Simulation summary

## CuAu-I Ga0.5Al0.5As, interstitial tantalum (Ta_i), ordered alloy
DD-RSH-CAM results
remark: a lower state may be missing; this method missed its lab check on levels
zero-phonon line (ZPL) for electron capture at q = +2: 1.06 eV
structural relaxation energy after a defect of charge +2 captures an electron: 0.17 eV
mean phonon energy ħω for electron capture at q = +2: 26 meV
lower bound on the electron–phonon coupling strength (Huang–Rhys S) for electron capture at defect charge +2: 6.7
classical barrier for electron capture by multiphonon emission at a center of charge +2: 1.15 eV
peak emission energy Eem for electron capture at charge +2 (if radiative): 0.89 eV

## a-HfO2 with an areal fluorine density of 6.7×10¹⁴ cm⁻², ligand transfer F* + Si(CH3)4 → CH3* + SiF(CH3)3, which hands CH3 to a top Hf atom (originally bonded to 5 F and 1 O), simulation cell with a 1.19 nm² cross-section parallel to the surface
transition-state theory on rev-vdW-DF2//r2SCAN+rVV10 results
remark: r2SCAN+rVV10 missed its lab check on barriers; one patch of a glass that a learned potential made; the surface is metastable, as it has a lower form
log10(k/s⁻¹) from the adsorbed state at 150 °C: -11.4
log10(k/s⁻¹) from the adsorbed state at 250 °C: -7.0
log10(k/s⁻¹) from the adsorbed state at 350 °C: -4.0

## Ce-doped m-HfO2 (P21/c), 6.25 cat% Ce, polar-phase (111) in-plane lattice, ε∥ = -2%, this phase in its lowest-energy epitaxial orientation, single quasirandom Hf30Ce2O64 supercell
DFT (PBEsol) results
remark: not checked against measurements; the monoclinic phase is strongly distorted
energy relative to the polar orthorhombic Pca2_1 film: 7.2 meV per formula unit

## a-InGaZnO4 (cooling rate 270 K/ps), O atom (bonded to 1 In, 1 Ga and 2 Zn at 1.90 to 2.27 Å), undefected host, quenched structure no. 4
r2SCAN with semicore states results
remark: such values missed their lab check; a learned potential made the glass
¹⁷O quadrupole coupling constant (C_Q): -4.67 MHz

## clean AlN(10-10), O atom (in C5H7O2; bonded to C, and to Al of the surface; O-C 1.37 Å, O-surface Al 1.75 Å) of reacted acetylacetone (enol) (split into C5H7O2 (on Al and N) and H (on N)), adsorbed at a surface density of 1.08 × 10¹⁴ per cm²
PBEsol ΔSCF on r2SCAN+rVV10 geometries results
remark: not checked against measurements; other products may be lower
O 1s BE shift (ref. C-bonded O in Hacac gas): -1.27 eV

## isolated neutral Rb–Zr diatomic system, lowest electronic state found, unrestricted calculation
scalar-relativistic r2SCAN results
number of excess majority-spin electrons at a distance of 0.3 Å: 3
number of excess majority-spin electrons at a distance of 0.35 Å: 1
number of excess majority-spin electrons at a distance of 0.4 Å: 1
number of excess majority-spin electrons at a distance of 0.45 Å: 1
number of excess majority-spin electrons at a distance of 0.5 Å: 3
number of excess majority-spin electrons at a distance of 0.6 Å: 3

## isolated neutral V–W diatomic system, lowest electronic state found, relative to the separated-atom limit
scalar-relativistic PBE0 results
remark: not checked against measurements; lacks spin-orbit coupling, which matters here
pair interaction energy at an interatomic distance of 1 Å: 121.4 eV
pair interaction energy at an interatomic distance of 1.1 Å: 70.24 eV
pair interaction energy at an interatomic distance of 1.2 Å: 39.53 eV
pair interaction energy at an interatomic distance of 1.3 Å: 21.04 eV
pair interaction energy at an interatomic distance of 1.4 Å: 10.20 eV
pair interaction energy at an interatomic distance of 1.5 Å: 4.195 eV

## Rh(111) + 9.1 F nm⁻² (terrace), etch step *RhF3 + *F → RhF4(g) (the Rh is an adatom, and takes F from the terrace), simulation cell with a 0.99 nm² cross-section parallel to the surface
rev-vdW-DF2//r2SCAN+rVV10 results
remark: not checked against measurements; its electronic state is in doubt; r2SCAN+rVV10's magnetism here may be an artefact; the open-shell product is less sure
ΔE_rxn including desorption of the products: 1.76 eV
energy to desorb the gaseous product: 2.41 eV
product desorption energy from the most stable adsorption geometry found: 2.42 eV

## amorphous gallium zinc oxide with an atomic Ga:Zn ratio of 5:1, O atom (bonded to 4 Ga; to 3 Ga without the defect; 3.47 Å from the defect) at an O vacancy holding one H (charge -1; as H on metal; the missing O was bonded to 3 Ga; nearest metals Ga at 1.5 Å, Ga at 1.7 Å, Ga at 2.1 Å, Ga at 3.2 Å and Ga at 3.4 Å)
DFT (r2SCAN) results
remark: not checked against measurements; a learned potential made the glass; metals trap two of the electrons, and in HSE06 such forms are almost never as stable as charge +1; without the cell's charged background, about 0.2 eV higher per unit of positive charge; with the core hole its sign may differ
O 1s BE shift (initial state only) vs. mean O BE of the defect-free film: 0.00 eV
initial-state contribution to the O 1s binding energy shift, referenced to the same atom with no defect present: 0.21 eV

## amorphous Si4O5N2 network, one H2O molecule, TS at one cell's bottleneck, 8 Si/4 N/4 O ring, center 1.59 Å from nearest undisplaced glass atom, min. contact H–O 1.38 Å
r2SCAN+rVV10 results
remark: a learned potential made the glass; for the intact gas, which may also react with the glass
net charge of the molecule from Bader analysis: -0.06 e
internuclear distance of the longest bond in the molecule: 1.015 Å
largest single-atom displacement of the glass network: 0.68 Å
energy cost of deforming the glass: 2.33 eV

## amorphous oxide with a metal composition of In:Ga:Zn = 2:1:1, O atom (bonded to 2 In, 1 Ga and 1 Zn; 2.41 Å from the defect) at an O vacancy (charge +2; the missing O was bonded to 1 In, 1 Ga and 1 Zn; nearest metals Ga at 2.1 Å, Zn at 2.1 Å, In at 2.3 Å, In at 3.7 Å and In at 3.8 Å)
DFT (r2SCAN) results
remark: such values missed their lab check; a learned potential made the glass
¹⁷O quadrupole coupling constant (C_Q): -3.45 MHz
η (EFG): 0.12

## cubic SrTiO3 (Pm-3m), Nb on Ti's site
DD-RSH-CAM results
remark: this charge state isn't settled
nearest-neighbour distance dNN of Nb (neighbour: O), charge +1: 1.96 Å
displacement of Nb from the lattice site in charge state +1: 0.00 Å
nearest-neighbour distance dNN of Nb (neighbour: O), charge 0: 1.96 Å
displacement of Nb from the lattice site in charge state 0: 0.00 Å

## wurtzite ZnO doped with 25% Be on the cation sites, (0001)-oriented film at -2% biaxial strain, single Zn36Be12O48 special quasirandom structure
DFT (r2SCAN) results
remark: not checked against measurements
static relative permittivity εr normal to c at constant strain: 8.12
low-frequency dielectric constant for E ∥ c, clamped cell: 9.85

## amorphous oxide with a metal composition of In:Ga:Zn = 5:1:6, Zn atom (bonded to 4 O; 3.13 Å from the defect) at interstitial H (charge -1; as H on metal; nearest metals Zn at 1.7 Å, In at 2.0 Å, In at 2.6 Å, Zn at 3.0 Å and Ga at 3.1 Å)
DFT (r2SCAN) results
remark: such values missed their lab check; a learned potential made the glass; usually not the lowest form at this charge
⁶⁷Zn C_Q: 31.8 MHz
η (EFG): 0.63

## gaseous TiCl2(NH2), name: amidodichlorotitanium
r2SCAN-D4//ωB97X-D3(BJ) results
remark: not checked against measurements
first vertical ionization energy: 8.00 eV
adiabatic ionization potential: 7.83 eV
EA_vert: 0.69 eV
electron affinity (adiabatic): 1.08 eV
negative-ion vertical detachment energy: 1.66 eV

## Al substituting for Si at the (103)[010] symmetric tilt grain boundary in C11b WSi2, most stable site, one solute atom per 1.00 nm²
DFT (r2SCAN) results
distance from the Al solute to the nearest Si atom: 2.59 Å
distance from the Al solute to the nearest W atom: 2.67 Å
Bader charge of solute Al: 2.05 e
V_Voronoi of the Al solute: 13.9 Å^3

## charge-compensated La/Ge co-doped polar orthorhombic Hf0.5Zr0.5O2 (Pca2_1) with La on 6.25% and Ge on 3.12% of cation sites and vacancies on 1.56% of O sites, σ = 0, Zr15Hf14La2GeO63 SQS (one configuration), homogeneous P reversal through Pbcm, O anions traversing the metal planes
DFT (LDA) results
remark: not checked against measurements
transition-state energy for polarization switching, relative to the initial polar state: 137.3 meV per formula unit
ΔE(reversed − initial), same dopant site occupancy: 29.9 meV per formula unit
spontaneous polarization Ps (half the switched charge along c): 69.4 μC/cm2

## CoSi2 (No. 225), Ni solute, chemical potentials bounded by the elemental phases or spontaneous vacancy formation, competing compounds not considered
PBEsol on r2SCAN geometries results
remark: not checked against measurements
equilibrium Ea for interstitial diffusion from the ground-state site, Co-rich: 2.90 eV
equilibrium Ea for interstitial diffusion from the ground-state site, Si-rich: 3.70 eV

## gaseous AlCl3(thf), thf: tetrahydrofuran
PBE0-D3(BJ) results
dipole moment of the molecule, μ: 7.43 D
HOMO level: -8.39 eV
computed ΔE_HOMO-LUMO: 7.77 eV
zero-point vibrational correction: 327.8 kJ mol⁻¹
entropy at 298 K and standard pressure: 448 J/(mol K)
strongest infrared absorption peak, harmonic wavenumber: 552 cm⁻¹

## isolated neutral Y–I diatomic system, lowest electronic state found, relative to the separated-atom limit
scalar-relativistic r2SCAN results
remark: not checked against measurements
pair interaction energy at an interatomic distance of 0.35 Å: 8158.8 eV
pair interaction energy at an interatomic distance of 0.4 Å: 5596.4 eV
pair interaction energy at an interatomic distance of 0.45 Å: 3998.3 eV
pair interaction energy at an interatomic distance of 0.5 Å: 2967.1 eV
pair interaction energy at an interatomic distance of 0.6 Å: 1725.1 eV
pair interaction energy at an interatomic distance of 0.7 Å: 1021.6 eV

## bare Al(111), surface Al atom (bonded to 9 Al, and to Cl of the adsorbate; 0.1 Å above the adsorbate-free surface's top heavy atom) beside reacted SiCl4 (split into Cl3Si (on Al) and Cl (on Al)), coverage 0.91 per nm²
r2SCAN+rVV10 results
remark: other products may be lower
shortest Al–Al bond length: 2.78 Å
largest bond length d(Al–Al): 2.92 Å
Al–Cl bond length to the adsorbate: 2.61 Å

## ordered Ge0.25Si0.75 (No. 115), interstitial hydrogen (H_i), ordered alloy
hybrid DFT (HSE06) results
remark: a lower state may be missing; this method missed its lab check
charge-state transition level (1+/1−) referenced to the VBM: 0.58 eV
charge-state transition level (1+/1−) under the CBM: 0.35 eV

## polar orthorhombic (Pca21) Hf0.5Zr0.5O2 with Y on 12.5% of the cation sites and compensating vacancies on 3.12% of the O sites, (001) film at 0% biaxial strain, one quasi-random Hf14Zr14Y4O62 cell, single domain, axis 1 the long one and 3 along the polarization as counted from fluorite
DFT (r2SCAN) results
remark: not checked against measurements
e33: -0.61 C/m²
e31: -0.33 C/m²
e32: -1.08 C/m²
e15: 0.13 C/m²
e24: 0.67 C/m²

## gas-phase ligand-exchange reaction WOCl4 + SiH2I2 → WOCl3I + SiH2ClI
ωB97M-V//ωB97X-D3(BJ) results
remark: not checked against measurements
activation enthalpy at 298 K relative to the separated reactants on the singlet surface: 75.8 kJ mol⁻¹

## amorphous oxide with a metal composition of In:Ga:Zn = 3:1:2, In atom (neighbours O at 2.08, 2.10, 2.13, 2.16, 2.21 and 2.47 Å; nearest metal In at 3.12 Å; 5.01 Å from the defect) at an O vacancy (charge +1; the missing O was bonded to 2 In, 1 Ga and 1 Zn; nearest metals In at 1.7 Å, In at 1.9 Å, Ga at 2.2 Å, Zn at 3.0 Å and Ga at 3.4 Å)
HSE06 on r2SCAN geometries results
remark: not checked against measurements; a learned potential made the glass; it may ionize in a larger cell; this method's Ga and In couplings were 30 to 70% too small in two measured radicals; the isotropic part lacks core polarization; this form is never the stable one in HSE06
¹¹⁵In isotropic hyperfine coupling constant: 41.6 MHz
smallest-magnitude eigenvalue of the In-115 hyperfine matrix: 39.8 MHz
principal hyperfine parameter Aii of ¹¹⁵In (second largest in magnitude): 40.0 MHz
¹¹⁵In HFCC (largest-magnitude principal component): 45.0 MHz

## reaction Al(acac)Cl2* → AlCl2* + acac* on Al-terminated θ-CuAl2(001), acac: acetylacetonate
harmonic transition-state theory on r2SCAN+rVV10//rev-vdW-DF2 results
remark: the same calculation in rev-vdW-DF2 missed its lab check on barriers; the surface itself rearranges; DFT didn't follow the whole path
log10 of the reverse rate constant in s⁻¹ at 300 °C, per site at unit coverages: 7.1

## F-terminated Si(100)-(2×1) (one F per dimer atom), surface F atom (bonded to Ga of the adsorbate; 1.1 Å below the adsorbate-free surface's top heavy atom) beside reacted GaEt3 (split into C4H10FGa (with F from the slab, with no bond to the surface) and C2H5 (on Si)), adsorbed at a surface density of 0.85 × 10¹⁴ per cm²
PBEsol ΔSCF on r2SCAN+rVV10 geometries results
remark: its lab check passed, but had no case like this; other products may be lower
F 1s binding energy (referenced to the vacuum level of the adsorbate-free surface, calibrated to one measured line): 689.91 eV

## an isolated pair of neutral Ti and Os atoms, lowest electronic state found, classical scattering by the repulsive part of the potential, by centre-of-mass energy
scalar-relativistic LDA results
remark: not checked against measurements
transport cross-section σtr at E = 100 eV: 3.82 Å²
transport cross-section σtr at E = 300 eV: 2.58 Å²
transport cross-section σtr at E = 1000 eV: 1.50 Å²
transport cross-section σtr at E = 3000 eV: 0.813 Å²

## gas-phase reaction La(iPr-amd)3 → La(iPr-amd)2 + iPr-amd, iPr-amd: N,N'-diisopropylacetamidinato
a collision-limit estimate on ωB97M(2)//PBE0-D3(BJ) results
remark: not checked against measurements; the functionals disagree widely
upper-bound log10 k(p→∞) at 200 °C, with k in s⁻¹: -30.7
upper-bound log10 k(p→∞) at 300 °C, with k in s⁻¹: -21.5
upper-bound log10 k(p→∞) at 400 °C, with k in s⁻¹: -15.0

## clean α-Al2O3(0001) surface, reaction CCTBA → CO* + C11H10Co2O5* (dissociative adsorption), cell cross-section 1.37 nm² parallel to the surface
r2SCAN+rVV10 results
remark: this method missed its lab check on barriers; a lower path may exist; a more strongly bound state lies off this path
activation barrier from the adsorbed state: 1.79 eV
effective energy barrier (largest climb from any state to any later state on the path): 1.79 eV

## otherwise H-terminated 4H-SiC(000-1) with bilayer steps, reaction F* + H* → HF(g) (recombinative desorption) at an atom of a step's edge and the lower terrace's nearest (Si-F and C-H), cell cross-section 2.62 nm² parallel to the surface
transition-state theory on rev-vdW-DF2//r2SCAN+rVV10 results
remark: r2SCAN+rVV10 missed its lab check on barriers; a state with two lone dangling bonds may have a lower, spin-polarized form; the products lie above the transition state; the saddle may be that of another motion
decadic logarithm of the kinetic constant for passing over the barrier, k in s⁻¹, at 1100 °C: -2.6
decadic logarithm of the kinetic constant for passing over the barrier, k in s⁻¹, at 1350 °C: 0.0
decadic logarithm of the kinetic constant for passing over the barrier, k in s⁻¹, at 1600 °C: 1.9

## CsCl-type YIn, r²SCAN geometry
DFT (PBEsol) results
ballistic-limit conductance per cross-sectional area, current crossing the (001) plane: 0.338 ×10¹⁵ S/m²
ballistic-limit conductance per cross-sectional area, current crossing the (110) plane: 0.352 ×10¹⁵ S/m²
ballistic-limit conductance per cross-sectional area, current crossing the (111) plane: 0.349 ×10¹⁵ S/m²